Calculated properties

Q: What does LAK on r2SCAN geometries give for an O atom (neighbours Ga at 1.89 Å (which has 4 O), Zn at 1.99 Å (4 O), Zn at 2.12 Å (4 O), In at 2.25 Å (4 O); 5.79 Å from the defect) at an O vacancy holding one H (charge 0; as H on metal; the missing O was bonded to 2 In and 1 Ga; nearest metals Ga at 2.1 Å, Ga at 2.3 Å, In at 2.5 Å, In at 2.7 Å and In at 3.4 Å) in amorphous InGaZnO4 (a-InGaZnO4) (remark: a learned potential made the glass; it may ionize in a larger cell; this form is never the stable one in HSE06)?
A: The integrated s spin density within the atom's PAW sphere is 0.016 electrons and the p-orbital spin population in the atom's PAW sphere is 0.061 electrons.